{"formula": "Yb2Mn2O7", "sg": "Fd-3m", "xc": "r²SCAN+U", "EFG Vzz (Mn) [×10²¹ V/m²]": 2.86, "electric field gradient asymmetry η at the manganese nucleus": 0.00, "absolute value of eQV_zz/h at the manganese nucleus [MHz]": 22.8, "frequency of the uppermost Mn NQR line [MHz]": 6.84}
{"formula": "Mg3Si9B36C", "sg": "R3m, #160", "xc": "DFT (r2SCAN)", "EFG Vzz (Mg) [×10²¹ V/m²]": 0.37, "electric field gradient asymmetry η at the magnesium nucleus": 0.57, "absolute value of eQV_zz/h at the magnesium nucleus [MHz]": 1.78, "frequency of the uppermost Mg NQR line [MHz]": 0.504, "EFG Vzz (C) [×10²¹ V/m²]": -0.86, "electric field gradient asymmetry η at the carbon nucleus": 0.00}
{"formula": "ZnGeP", "sg": "C2/m, #12", "xc": "DFT (r2SCAN)", "EFG Vzz (Zn) [×10²¹ V/m²]": 7.85, "electric field gradient asymmetry η at the zinc nucleus": 0.43, "absolute value of eQV_zz/h at the zinc nucleus [MHz]": 23.2, "frequency of the uppermost Zn NQR line [MHz]": 6.72, "EFG Vzz (Ge) [×10²¹ V/m²]": 5.50, "electric field gradient asymmetry η at the germanium nucleus": 0.93}
{"formula": "Mg2ScSb", "sg": "P4/mmm, #123", "xc": "DFT (r2SCAN)", "EFG Vzz (Sc) [×10²¹ V/m²]": -1.89, "electric field gradient asymmetry η at the scandium nucleus": 0.13, "absolute value of eQV_zz/h at the scandium nucleus [MHz]": 10.0, "frequency of the uppermost Sc NQR line [MHz]": 2.15, "EFG Vzz (Mg) [×10²¹ V/m²]": -1.68, "electric field gradient asymmetry η at the magnesium nucleus": 0.42}
{"formula": "Co5FeMn6", "sg": "Immm, #71", "xc": "DFT (r2SCAN)", "EFG Vzz (Fe) [×10²¹ V/m²]": 1.07, "electric field gradient asymmetry η at the iron nucleus": 0.12}
{"formula": "RbTl2PaF8", "sg": "I-4m2", "xc": "DFT (r2SCAN)", "EFG Vzz (Rb) [×10²¹ V/m²]": -2.54, "electric field gradient asymmetry η at the rubidium nucleus": 0.00, "absolute value of eQV_zz/h at the rubidium nucleus [MHz]": 8.21, "frequency of the uppermost Rb NQR line [MHz]": 4.11, "EFG Vzz (Pa) [×10²¹ V/m²]": 0.57, "electric field gradient asymmetry η at the protactinium nucleus": 0.00}
{"formula": "Ni9Ti2Sc", "sg": "P4/mmm, #123", "xc": "DFT (r2SCAN)", "EFG Vzz (Sc) [×10²¹ V/m²]": 0.07, "electric field gradient asymmetry η at the scandium nucleus": 0.00, "absolute value of eQV_zz/h at the scandium nucleus [MHz]": 0.358, "frequency of the uppermost Sc NQR line [MHz]": 0.077, "EFG Vzz (Ti) [×10²¹ V/m²]": -0.14, "electric field gradient asymmetry η at the titanium nucleus": 0.00}
{"formula": "ScAu3", "sg": "Pmmn", "xc": "DFT (r2SCAN)", "EFG Vzz (Sc) [×10²¹ V/m²]": 0.64, "electric field gradient asymmetry η at the scandium nucleus": 0.49, "absolute value of eQV_zz/h at the scandium nucleus [MHz]": 3.43, "frequency of the uppermost Sc NQR line [MHz]": 0.717}
{"formula": "H2SO4", "sg": "C2/c, #15", "xc": "r²SCAN+rVV10", "EFG Vzz (H) [×10²¹ V/m²]": 2.95, "electric field gradient asymmetry η at the hydrogen nucleus": 0.15, "absolute value of eQV_zz/h at the hydrogen nucleus [MHz]": 0.204, "frequency of the uppermost H NQR line [MHz]": 0.160, "EFG Vzz (S) [×10²¹ V/m²]": -5.40, "electric field gradient asymmetry η at the sulfur nucleus": 0.63}
{"formula": "UScMg2O6", "sg": "R3, #146", "xc": "r²SCAN+U", "EFG Vzz (Sc) [×10²¹ V/m²]": 1.23, "electric field gradient asymmetry η at the scandium nucleus": 0.00, "absolute value of eQV_zz/h at the scandium nucleus [MHz]": 6.56, "frequency of the uppermost Sc NQR line [MHz]": 1.40}
{"formula": "Ga2CuIr2NiTi2", "sg": "P-4m2, #115", "xc": "DFT (r2SCAN)", "EFG Vzz (Ti) [×10²¹ V/m²]": -0.19, "electric field gradient asymmetry η at the titanium nucleus": 0.42, "absolute value of eQV_zz/h at the titanium nucleus [MHz]": 1.12, "frequency of the uppermost Ti NQR line [MHz]": 0.236, "EFG Vzz (Ni) [×10²¹ V/m²]": -0.17, "electric field gradient asymmetry η at the nickel nucleus": 0.31}
{"formula": "MgLaRbBr6", "sg": "P-31c, #163", "xc": "r²SCAN+rVV10", "EFG Vzz (Br) [×10²¹ V/m²]": -8.32, "electric field gradient asymmetry η at the bromine nucleus": 0.73, "absolute value of eQV_zz/h at the bromine nucleus [MHz]": 62.1, "frequency of the uppermost Br NQR line [MHz]": 33.7}
{"formula": "CdCl2", "sg": "R-3m, #166", "xc": "r²SCAN+rVV10", "EFG Vzz (Cd) [×10²¹ V/m²]": 1.93, "electric field gradient asymmetry η at the cadmium nucleus": 0.00, "EFG Vzz (Cl) [×10²¹ V/m²]": -2.95, "electric field gradient asymmetry η at the chlorine nucleus": 0.00, "absolute value of eQV_zz/h at the chlorine nucleus [MHz]": 5.82, "frequency of the uppermost Cl NQR line [MHz]": 2.91}
{"formula": "Ca2YbSbBr3", "sg": "P4/mmm", "xc": "r²SCAN+rVV10", "EFG Vzz (Ca) [×10²¹ V/m²]": -4.54, "electric field gradient asymmetry η at the calcium nucleus": 0.01, "absolute value of eQV_zz/h at the calcium nucleus [MHz]": 4.48, "frequency of the uppermost Ca NQR line [MHz]": 0.960, "EFG Vzz (Sb) [×10²¹ V/m²]": 0.125, "electric field gradient asymmetry η at the antimony nucleus": 0.00}
{"formula": "IrNiMo", "sg": "P2_1/m, #11", "xc": "DFT (r2SCAN)", "EFG Vzz (Mo) [×10²¹ V/m²]": 1.80, "electric field gradient asymmetry η at the molybdenum nucleus": 0.30, "absolute value of eQV_zz/h at the molybdenum nucleus [MHz]": 0.959, "frequency of the uppermost Mo NQR line [MHz]": 0.283, "EFG Vzz (Ni) [×10²¹ V/m²]": -2.11, "electric field gradient asymmetry η at the nickel nucleus": 0.14}
{"formula": "SnY3S6", "sg": "Cmc2_1, #36", "xc": "DFT (r2SCAN)", "EFG Vzz (Sn) [×10²¹ V/m²]": 5.36, "electric field gradient asymmetry η at the tin nucleus": 0.70}
{"formula": "Na2TlIn3I6", "sg": "C2/m", "xc": "r²SCAN+rVV10", "EFG Vzz (Na) [×10²¹ V/m²]": -0.24, "electric field gradient asymmetry η at the sodium nucleus": 0.30, "absolute value of eQV_zz/h at the sodium nucleus [MHz]": 0.615, "frequency of the uppermost Na NQR line [MHz]": 0.312, "EFG Vzz (Tl) [×10²¹ V/m²]": 6.19, "electric field gradient asymmetry η at the thallium nucleus": 0.36}
{"formula": "MnY2Si2", "sg": "C2/m, #12", "xc": "DFT (r2SCAN)", "EFG Vzz (Mn) [×10²¹ V/m²]": -1.86, "electric field gradient asymmetry η at the manganese nucleus": 0.80, "absolute value of eQV_zz/h at the manganese nucleus [MHz]": 14.9, "frequency of the uppermost Mn NQR line [MHz]": 4.06}
{"formula": "Al4Ag8La", "sg": "I4/mmm, #139", "xc": "DFT (r2SCAN)", "EFG Vzz (La) [×10²¹ V/m²]": 2.05, "electric field gradient asymmetry η at the lanthanum nucleus": 0.00, "absolute value of eQV_zz/h at the lanthanum nucleus [MHz]": 10.2, "frequency of the uppermost La NQR line [MHz]": 2.19, "EFG Vzz (Al) [×10²¹ V/m²]": 0.83, "electric field gradient asymmetry η at the aluminum nucleus": 0.89}
{"formula": "Sn2In3Rh6B2", "sg": "P-62m, #189", "xc": "DFT (r2SCAN)", "EFG Vzz (Rh) [×10²¹ V/m²]": -7.70, "electric field gradient asymmetry η at the rhodium nucleus": 0.46, "EFG Vzz (In) [×10²¹ V/m²]": -16.5, "electric field gradient asymmetry η at the indium nucleus": 0.28, "absolute value of eQV_zz/h at the indium nucleus [MHz]": 308, "frequency of the uppermost In NQR line [MHz]": 51.1}
{"formula": "V3Br7Cl", "sg": "P3m1, #156", "xc": "r²SCAN+U+rVV10", "EFG Vzz (V) [×10²¹ V/m²]": -3.26, "electric field gradient asymmetry η at the vanadium nucleus": 0.01, "absolute value of eQV_zz/h at the vanadium nucleus [MHz]": 4.10, "frequency of the uppermost V NQR line [MHz]": 0.880, "EFG Vzz (Cl) [×10²¹ V/m²]": -3.60, "electric field gradient asymmetry η at the chlorine nucleus": 0.00}
{"formula": "Ga2BaI6", "sg": "R3, #146", "xc": "r²SCAN+rVV10", "EFG Vzz (Ba) [×10²¹ V/m²]": -3.65, "electric field gradient asymmetry η at the barium nucleus": 0.00, "absolute value of eQV_zz/h at the barium nucleus [MHz]": 20.9, "frequency of the uppermost Ba NQR line [MHz]": 10.4}
{"formula": "HgAg2Cl2F2", "sg": "C2/m, #12", "xc": "DFT (r2SCAN)", "EFG Vzz (Ag) [×10²¹ V/m²]": 2.22, "electric field gradient asymmetry η at the silver nucleus": 0.36, "EFG Vzz (Cl) [×10²¹ V/m²]": -7.68, "electric field gradient asymmetry η at the chlorine nucleus": 0.10, "absolute value of eQV_zz/h at the chlorine nucleus [MHz]": 15.2, "frequency of the uppermost Cl NQR line [MHz]": 7.60}
{"formula": "GaCoLaN", "sg": "P4/nmm, #129", "xc": "DFT (r2SCAN)", "EFG Vzz (La) [×10²¹ V/m²]": 1.23, "electric field gradient asymmetry η at the lanthanum nucleus": 0.00, "absolute value of eQV_zz/h at the lanthanum nucleus [MHz]": 6.15, "frequency of the uppermost La NQR line [MHz]": 1.32, "EFG Vzz (Co) [×10²¹ V/m²]": 1.76, "electric field gradient asymmetry η at the cobalt nucleus": 0.00}